Simulation summary

crystal; space group; system; theory; formation energy [eV per atom]
Sc16Mg32Cu16N; P4/mmm; no spin; r²SCAN; -0.14
PdHf23N12; Pmm2; no spin; r²SCAN; -1.27
trigonal BaMgO₈Si₂Sr₂; P3̄m1, #164; -; HSE06; -3.09
rhombohedral cadmium carbodiimide; R3̄m, #166; -; HSE06+D3; 0.07
tetragonal InSe₃Tb₄; I4/mmm, #139; -; r2SCAN+rVV10; -1.73
SbSiTe3; R-3; -; HSE06; -0.15
triclinic Fe₇O₁₈Ti₅; P1, #1; -; r²SCAN; -2.40
LiTmCu4; F-43m; -; r²SCAN; -0.21